DFT results

* PtFeO2 (R-3m): r2SCAN+U energy of formation -1.14 eV per atom
* Ba7B4Se13 (C2/c): r2SCAN+rVV10 energy of formation -1.54 eV per atom
* FeCO5 (P1): r2SCAN+U+rVV10 energy of formation -1.06 eV per atom
* Ir2Mg2B (Immm): r2SCAN energy of formation -0.57 eV per atom
* InNiPr (P-62m): r2SCAN energy of formation -0.48 eV per atom
* KPH2Cl8 (P-1): r2SCAN+rVV10 energy of formation -0.98 eV per atom
* AlNaSeS (Cc): r2SCAN energy of formation -1.32 eV per atom
* V2SrCs3F9 (P-3m1): r2SCAN+U energy of formation -3.27 eV per atom
* Zn4TiSc3 (P4/mmm): r2SCAN energy of formation -0.35 eV per atom
* C6H19N4O7P (P21): r2SCAN+rVV10 energy of formation -0.72 eV per atom
* RuNiLaRaO6 (I-4): r2SCAN+U energy of formation -2.29 eV per atom
* SnGaLiO4 (Imma): r2SCAN energy of formation -2.02 eV per atom
* PdAcDyTe3 (P21/m): r2SCAN+rVV10 energy of formation -1.52 eV per atom
* Zr2CoIr (Amm2): r2SCAN energy of formation -0.56 eV per atom
* SnPdMgSc (F-43m): r2SCAN energy of formation -0.61 eV per atom
* Ta2FePdSn2 (I-42d): r2SCAN energy of formation -0.15 eV per atom
* MgRb2GeTe4 (I-42m): r2SCAN+rVV10 energy of formation -0.86 eV per atom
* Cs8O3Cl2 (C2/m): r2SCAN+rVV10 energy of formation -1.51 eV per atom
* PtCoSc2 (P4/mmm): r2SCAN energy of formation -0.85 eV per atom
* SnIn2Na2Se6 (C2/m): r2SCAN+rVV10 energy of formation -0.85 eV per atom
* Hf6NiGe2 (P-62m): r2SCAN energy of formation -0.56 eV per atom
* Y4Rh3Ag (P4/mmm): r2SCAN energy of formation -0.74 eV per atom
* HfYbO3 (Pnma): r2SCAN energy of formation -3.61 eV per atom
* SnIn3Pd12 (P4/mmm): r2SCAN energy of formation -0.48 eV per atom